free-standing (111) slab of nonpolar orthorhombic (Pbcn) ZrO2 with 5 cation layers, indexed on a 5.0 × 5.6 × 5.2 Å cell, with 2 × (O replaced by 2 F) on each face per 48 Å² cell / one-shot HSE06 on r2SCAN+rVV10 orbitals and geometries (remark: not checked against measurements; the Pbcn crystal isn't quite a minimum; the k-mesh can miss a band edge) / average ionization potential of the two surfaces: 9.72 eV / electron affinity χ (two-surface average): 3.48 eV / theoretical E_gap (counting any surface states): 6.24 eV